Simulation summary

crystal & space group & case & functional & remark & result \\
\hline
an extra Ba atom in amorphous Si3N4 & - & charge 0, mean over cells' lowest sites & PBEsol on r2SCAN geometries & not checked against measurements; a learned potential made the glass; the guest binds to a flaw of the glass in some cells; this method may prefer other sites & solution energy with respect to elemental bulk Ba -1.97 eV; incorporation energy relative to an isolated Ba atom -4.09 eV \\
orthorhombic NiSi & Pnma & point defect Li_Si, chemical potentials bounded by the elemental phases or spontaneous vacancy formation, competing compounds not considered & PBEsol on r2SCAN geometries & not checked against measurements & dissolution energy of Li from bulk Li (Ni-rich) -0.44 eV; dissolution energy of Li from bulk Li (Si-rich) 0.74 eV \\
interstitial Ru in amorphous Si2N2O & - & in charge state +3, EF = (E_VBM + E_CBM)/2, averaged over the most favourable site per cell & r²SCAN & not checked against measurements; a learned potential made the glass; the guest binds to a flaw of the glass in some cells & solution energy with respect to elemental bulk Ru 8.12 eV; incorporation energy relative to an isolated Ru atom 1.85 eV \\
cubic NiAl & Pm-3m & point defect C_i, minimum-energy position, for CH4 decomposing to dissolved C and free H2 & r2SCAN+rVV10 on rescaled r2SCAN geometries & not checked against measurements & solution energy without ZPE correction 4.37 eV; impurity solution energy after r2SCAN zero-point correction 3.82 eV \\
non-crystalline Al2SiO5 & - & one H2O molecule, lowest-energy site in one cell, centered 1.87 Å from the nearest atom of the pristine glass, shortest contact H–O 1.39 Å & r2SCAN on r2SCAN+rVV10 geometries & not checked against measurements; a learned potential made the glass; for the intact gas, which may also react with the glass & gas insertion energy E_ins (w.r.t. the free gas, negative for binding) -1.27 eV \\
amorphous Si3N4 & - & one Kr atom, at one cell's lowest site, centred 2.33 Å from the nearest atom of the undisturbed glass, closest contact Kr to N 2.60 Å & r2SCAN+rVV10 & not checked against measurements; a learned potential made the glass & gas insertion energy E_ins (w.r.t. the free gas, negative for binding) 2.16 eV; zero-point energy (ZPE) contribution to the energy of solution 0.03 eV \\
cubic TaC & Fm-3m & point defect W_Ta & RPBE on r2SCAN geometries & not checked against measurements & solution energy of W relative to bulk W and bulk Ta 1.76 eV \\
tetragonal Mo2N & I4_1/amd & point defect Al_N, chemical potentials bounded by the elemental phases or spontaneous vacancy formation, competing compounds not considered & r²SCAN & not checked against measurements; the host's order may not be its lowest; the perfect host can distort, which makes this less sure & dissolution energy of Al from bulk Al (Mo-rich) 5.26 eV; dissolution energy of Al from bulk Al (N-rich) 5.30 eV \\
interstitial Ru in amorphous ZrO2 & - & in charge state +1, EF = (E_VBM + E_CBM)/2, averaged over the most favourable site per cell & r²SCAN & not checked against measurements; a learned potential made the glass & solution energy with respect to elemental bulk Ru 2.15 eV; incorporation energy relative to an isolated Ru atom -4.12 eV \\
interstitial Al atom in OSG (SiCOH) with two methyl groups per three Si atoms & - & q = 0, ensemble mean over amorphous models, lowest-energy site in each & PBEsol on r2SCAN geometries & not checked against measurements; the glass is a bond-switching model & solution energy with respect to elemental bulk Al 2.37 eV; incorporation energy relative to an isolated Al atom -1.44 eV \\
interstitial Pd in amorphous Ta50Si20N30 & - & largest interstitial voids as initial sites, relaxed, arithmetic mean over sites & RPBE on r2SCAN geometries & not checked against measurements; a learned potential made the glass; the glass settled further at some sites & solution energy with respect to elemental bulk Pd -0.18 eV \\
hexagonal ZrB2 & P6/mmm & point defect Ru_i & RPBE on r2SCAN geometries & not checked against measurements; may not be converged with the cell's size; it pushes an atom of B off its site & Ru defect formation energy (reference: elemental bulk Ru) 8.49 eV \\
phosphosilicate glass (PSG) with P:Si = 1:8 (Si32P4O74 model) & - & one Ne atom, lowest-energy site in one cell, centered 3.08 Å from the nearest atom of the pristine glass, shortest contact Ne–O 3.09 Å & PBE0-D3(BJ) on r2SCAN+rVV10 geometries & not checked against measurements; the glass is a bond-switching model & gas insertion energy E_ins (w.r.t. the free gas, negative for binding) -0.09 eV \\
amorphous SiO2 structure of typical density obtained via bond-switching moves & - & one N2 molecule, lowest-energy site in one cell, centered 3.24 Å from the nearest atom of the pristine glass, shortest contact N–O 3.15 Å & r2SCAN on r2SCAN+rVV10 geometries & not checked against measurements; the glass is a bond-switching model & gas insertion energy E_ins (w.r.t. the free gas, negative for binding) -0.08 eV \\
interstitial Mo in amorphous La2O3 & - & in charge state +6, EF = (E_VBM + E_CBM)/2, averaged over the most favourable site per cell & DD-PBE0 on r2SCAN geometries & not checked against measurements; a learned potential made the glass; the glass settled further in some cells; this method may prefer other sites & incorporation energy relative to an isolated Mo atom -5.75 eV \\
cubic OsAl & Pm-3m & point defect Cl_i, energetically preferred site, Cl with 2 Al and 4 Os neighbors, HCl as the Cl source, H2 released & r2SCAN+rVV10 on rescaled r2SCAN geometries & not checked against measurements & solution energy without ZPE correction 6.78 eV; impurity solution energy after r2SCAN zero-point correction 6.80 eV \\
amorphous SiBCN with 8 at.% H (Si28B24N54C8H10 model) & - & one H2O molecule, lowest-energy site in one cell, centered 2.12 Å from the nearest atom of the pristine glass, shortest contact O–Si 1.86 Å & r2SCAN on r2SCAN+rVV10 geometries & not checked against measurements; the glass is a bond-switching model; for the intact gas, which may also react with the glass & gas insertion energy E_ins (w.r.t. the free gas, negative for binding) -0.72 eV \\
one additional Li atom in an amorphous borosilicate network with four B atoms per 15 Si atoms & - & q = 0, ensemble mean over amorphous models, lowest-energy site in each & DD-PBE0 on r2SCAN geometries & not checked against measurements; the glass is a bond-switching model; charge or spin leaves the guest in some cells & incorporation energy relative to an isolated Li atom -0.72 eV \\
amorphous SiO2 with one OH group per six Si atoms (Si36O75H6 model) & - & one CO2 molecule, lowest-energy site in one cell, centered 2.77 Å from the nearest atom of the pristine glass, shortest contact O–H 2.69 Å & r2SCAN on r2SCAN+rVV10 geometries & not checked against measurements; the glass is a bond-switching model & gas insertion energy E_ins (w.r.t. the free gas, negative for binding) -0.17 eV \\
cubic TiN & Fm-3m & bound O–vacancy pair, with the vacancy on the Ti site,, O uptake from H2O with H2 evolution, at a site bordered by 3 Ti and 4 N, counting the cost of creating the vacancy by moving one Ti to its elemental phase & r2SCAN+rVV10 on rescaled r2SCAN geometries & not checked against measurements & solution energy without ZPE correction 6.82 eV; impurity solution energy after r2SCAN zero-point correction 6.63 eV \\
silicon oxycarbide (amorphous, 9 at% C, 0 at% H, model formula Si42C10O64) & - & one Ne atom, lowest-energy site in one cell, centered 3.09 Å from the nearest atom of the pristine glass, shortest contact Ne–O 3.10 Å & rev-vdW-DF2 on r2SCAN+rVV10 geometries & not checked against measurements; the glass is a bond-switching model & gas insertion energy E_ins (w.r.t. the free gas, negative for binding) -0.11 eV \\
cubic Cu & Fm-3m & point defect S_i, energetically preferred site, S with 6 neighboring Cu, referenced to S2 gas & r²SCAN & not checked against measurements & solution energy without ZPE correction 2.08 eV; ZPE-corrected solution energy 2.12 eV \\
TiSi2 & Cmcm & interstitial F, most stable site, F taken from F2 gas & PBEsol on rescaled r2SCAN geometries & not checked against measurements & solution energy without ZPE correction 0.60 eV; impurity solution energy after r2SCAN zero-point correction 0.64 eV \\
tetragonal TiAlN2 & I4_1/amd & point defect Ag_Ti, ordered alloy & PBEsol on r2SCAN geometries & not checked against measurements & solution energy of Ag relative to bulk Ag and bulk Ti 6.64 eV \\
trigonal V2N & P-31m & point defect Ru_N, energetically preferred site among the inequivalent ones & optB86b-vdW on r2SCAN geometries & not checked against measurements & defect formation energy of dissolved Ru, chemical potentials set by bulk Ru and N2 6.70 eV \\
isolated Ca atom dissolved in sp²-bonded a-BN & - & q = 0, ensemble mean over amorphous models, lowest-energy site in each & PBEsol on r2SCAN geometries & not checked against measurements; the glass is a bond-switching model; the guest binds to a flaw of the glass in some cells; the glass settled further in some cells & solution energy with respect to elemental bulk Ca -2.56 eV; incorporation energy relative to an isolated Ca atom -4.67 eV \\
methyl-terminated OSG (SiCOH) with Me/Si = 1.0 (Si22C22O33H66 cell) & - & one H2O molecule, lowest-energy site in one cell, centered 1.33 Å from the nearest atom of the pristine glass, shortest contact H–O 1.87 Å & r2SCAN on r2SCAN+rVV10 geometries & not checked against measurements; the glass is a bond-switching model & gas insertion energy E_ins (w.r.t. the free gas, negative for binding) -0.42 eV \\
cubic W & Im-3m & point defect Al_W & r²SCAN & not checked against measurements & Al defect formation energy (reference: elemental bulk Al) -0.05 eV \\
amorphous carbon-doped silicon oxide (SiCOH) with a methyl/Si molar ratio of one third (represented by Si30C10O55H30) & - & one HCl molecule, lowest-energy site in one cell, centered 2.44 Å from the nearest atom of the pristine glass, shortest contact H–O 1.92 Å & PBE0-D3(BJ) on r2SCAN+rVV10 geometries & not checked against measurements; the glass is a bond-switching model & gas insertion energy E_ins (w.r.t. the free gas, negative for binding) -0.45 eV \\
trigonal Ta2C & P-3m1 & point defect Si_Ta, chemical potentials bounded by the elemental phases or spontaneous vacancy formation, competing compounds not considered & RPBE on r2SCAN geometries & not checked against measurements & dissolution energy of Si from bulk Si (Ta-rich) 2.94 eV; dissolution energy of Si from bulk Si (C-rich) 1.95 eV \\
interstitial Al in amorphous SiO2 & - & in charge state +2, EF = (E_VBM + E_CBM)/2, averaged over the most favourable site per cell & HSE06 on r2SCAN geometries & not checked against measurements; a learned potential made the glass; charge or spin leaves the guest in some cells & incorporation energy relative to an isolated Al atom -1.28 eV \\
hexagonal Ta2AlC & P6_3/mmc & point defect Cu_i & r²SCAN & not checked against measurements & Cu defect formation energy (reference: elemental bulk Cu) 0.70 eV \\